HSE gives Bi3Hf (space group Cmcm, orthorhombic) an incompressibility of 62 GPa. PET-OMat-S (machine-learned potential) gives Pd2Pt3 (space group I4/mmm, tetragonal) an incompressibility of 211 GPa.